First-principles data

| formula | symmetry | system | method | remark | result |
|---|---|---|---|---|---|
| ordered Hf0.5Zr0.5O2 | P-1 | Pd atom occupying a Hf lattice site, chemically ordered alloy | r2SCAN | the spin is unsure | unpaired-electron count n_unp at a net charge of 0 0.0; unpaired-electron count n_unp at a net charge of -1 1; unpaired-electron count n_unp at a net charge of -2 0.0; unpaired-electron count n_unp at a net charge of -3 1; unpaired-electron count n_unp at a net charge of -4 0.0; on-site magnetic moment of Pd in the -1 charge state, integrated over the PAW sphere 0.64 Bohr magnetons |
| bare θ-TaN(0001), ending in Ta | - | ordered monolayer of the thiol C6H6S (R-SH → RS* + ½ H2, R = phenyl), areal density 3.36 nm⁻², 1-molecule supercell | rev-vdW-DF2 | this kind of calculation missed its lab check; a ring has leant over, and binds through its carbons | molecular layer thickness, taken as the vertical distance from the uncoated surface's top atom to the layer's top atom, H not counted 4.1 angstrom |
| Zn(C2H5)2 adsorbed on Mo(110) precovered with 2.3 (Cp) per nm² | - | 1.75 nm² cell | r²SCAN+rVV10//rev-vdW-DF2 | the same calculation in rev-vdW-DF2 missed its lab check on clean surfaces; an adsorbed state may be short-lived; it may split as it lands; the clean surface's cell may differ in width | ΔE_ads relative to the clean surface (positive = weaker adsorption) 0.21 eV |
| SiMe4 adsorbed on hydroxylated β-Ga2O3(010), with 5.8 terminal OH and 5.8 bridging OH per nm² | - | not dissociated, surface concentration 0.73E14 cm-2 | r²SCAN+rVV10 | - | minimum non-bonding separation of adsorbate H from surface Ga 2.78 angstrom |
| hydrogen-terminated 4H-SiC(0001) with one Si-H bond per top-layer Si atom | - | etch step (*C)3Si• + CHF3(g) → (*C)3SiF + CHF2(g) (the dangling bond taking F from CHF3), A_cell = 0.98 nm² | RPBE//r²SCAN+rVV10 | r2SCAN+rVV10 missed its lab check on barriers; on the hexagonally stacked one of this polytype's two terraces; semilocal DFT tends to lower or remove radicals' barriers | reaction barrier measured from the adsorbed initial state 0.99 eV; transition state energy E_TS referenced to the free reactants 1.06 eV; reverse barrier height measured from the adsorbed product state 1.93 eV; effective activation energy E_a,eff (largest rise from any state to any subsequent state, desorption included) 1.06 eV |
| bare bixbyite In2O3(111) | - | Mo atom (in F5Mo; bonded to 5 F, and to O of the surface) of reacted MoF6 (split into F5MoO (with O from the slab, on In) and F (on In)), coverage 0.56 per nm² | HSE06 ΔSCF on r²SCAN+rVV10 geometries | not checked against measurements; other products may be lower; less sure, as electrons probably drifted into a level that the hole pulls down; less sure for a transition metal in a compound | E_B(Mo 3d5/2) − E_B(Mo 3d5/2 of Mo bonded to 6 F in gas-phase MoF6) -4.62 eV |
| Pd2Al3 | P-3m1 | cleavage fracture on (01-12) planes, D5_13-type, Pd/Al termination on both fracture surfaces, cut across a 1.93 Å interplanar gap | r2SCAN | the indices depend on the axes' setting, which may be turned 180° about c from the usual one | number of broken bonds per unit area 42.5 per nm²; longitudinal elastic constant normal to the plane 260 GPa |
| Si at the Σ11 (113) symmetric tilt grain boundary about [1-10] in bcc W | - | solute coverage of one atom per 1.00 nm² | r2SCAN | only its sign was checked against measurements | solute-induced change in the work of separation per solute atom in the Rice-Wang model, lowest-energy site on either fracture surface (negative = embrittling) -0.90 eV; change in the Griffith work of interfacial separation due to the solute (most stable site on either fracture surface) -0.14 J m-2 |
| rearranged amorphous Si3N4 with NH2 and NH, then modified by adding 3.4 HCl per nm² | - | recoil ejection of NH3 from the surface, single trajectory, recoil energy 4.206 eV, whole NH3 group kicked along the outward surface normal, 1 N–Si bond to the surface, group's N atom 2.00 Å below the topmost atom, 1.16 nm² cell, 0 K | r²SCAN molecular dynamics | may be off, as the trajectory didn't conserve energy well; a learned potential made the glass | kinetic energy of NH3 along the surface normal at t = 8.12 fs 3.00 eV; kinetic energy of NH3 along the surface normal at t = 18.6 fs 1.64 eV; kinetic energy of NH3 along the surface normal at t = 32.1 fs 0.85 eV; kinetic energy of NH3 along the surface normal at t = 50.1 fs 0.45 eV; kinetic energy of NH3 along the surface normal at t = 74.02 fs 0.39 eV; kinetic energy of NH3 along the surface normal at t = 98.02 fs 0.32 eV |
| Zn2SnO4 (P4122) with Ta at 6.25% of the Sn positions and a dopant density of 7.7×10^20 cm^-3 | - | non-SOC calculation, ordered array of neutral impurities, host at its undoped r2SCAN lattice constants | TASK on r²SCAN geometries | not checked against measurements | Fermi level position above the conduction band edge of the undoped host in the rigid-band approximation (RBA) at the same electron count 0.888 eV; electronic density of states at E_F from the undoped band structure, rigidly filled with the same number of conduction electrons 1.6e+21 per eV per cm³ |
| loss of one H atom from adsorbed CH3CH2OH to the Ir(111) surface, leaving CH2CH2OH* and H*, at a CH2CHCH2 precoverage of 2.9 per nm² | - | slab cell with a surface area of 1.03 nm² | harmonic transition-state theory on RPBE//rev-vdW-DF2 | - | common logarithm of the rate constant of the back reaction in s⁻¹ per site, at 300 °C and unit coverages 6.5 |
| Ta5N6 | P6_3/mcm | diffusion of interstitial Ti | r2SCAN | not checked against measurements; the ideal crystal is unstable in this method; a lower path may be missing; may be a little too low, as the path may rely on the cell's periodic images | migration energy in the (001) plane 4.12 eV; upper bound on the migration barrier for three-dimensional diffusion 7.35 eV; highest saddle-point energy along the Ti diffusion path relative to bulk Ti 3.90 eV |
| Sn_2/GaAs(110) (clean surface) | - | most stable structure located, not reacted with the substrate | PBEsol | the same calculation in r2SCAN+rVV10 missed its lab check | island binding energy per atom with respect to well-separated adatoms (> 0 if bound) 0.16 eV; energy required to detach a single atom from the cluster onto the bare surface as an isolated adatom 0.32 eV |
| amorphous In-Zn-O with In:Zn = 1:1 | - | O atom (bonded to 2 In and 2 Zn; 2.92 Å from the defect) at interstitial H (charge -1; as a hydroxyl; nearest metals Zn at 2.4 Å, Zn at 2.5 Å, Zn at 2.6 Å, Zn at 2.8 Å and In at 3.3 Å) | r2SCAN | such values missed their lab check; a learned potential made the glass; it may ionize in a larger cell; metals trap two of the electrons, and in HSE06 such forms are almost never as stable as charge +1 | oxygen-17 quadrupolar coupling C_Q 2.68 MHz; quadrupolar asymmetry parameter η_Q 0.77 |
| BaTiO3 | P4mm | tetragonal perovskite, uniaxial tension along [111], other stresses relaxed | r2SCAN | in r2SCAN the structure is unstable, or nearly so, even before it's strained | stored elastic energy at 1% elongation -1.7 meV per atom; stored elastic energy at 1.38% elongation -1.2 meV per atom; stored elastic energy at 1.75% elongation -0.5 meV per atom; stored elastic energy at 2.5% elongation 1.7 meV per atom; stored elastic energy at 5% elongation 14.7 meV per atom; stored elastic energy at 7.5% elongation 34.8 meV per atom |
| amorphous In-Ga-Zn oxide (In:Ga:Zn = 1:2:1) | - | O atom (bonded to 1 In and 2 Ga at 1.92 to 2.07 Å), defect-free, quenched sample 8 | r2SCAN | such values missed their lab check; a learned potential made the glass | oxygen-17 quadrupolar coupling C_Q 5.34 MHz; quadrupolar asymmetry parameter η_Q 0.39 |